DFT results

Q: What does r2SCAN give for Sc$_{3}$Zr$_{2}$TaN$_{6}$ [C2/m]?
A: The volume per atom is 11.4 Å³ per atom.

Q: What does r2SCAN give for Zr$_{5}$TiGa$_{3}$ [P6$_{3}$/mcm]?
A: The volume per atom is 19.5 Å³ per atom.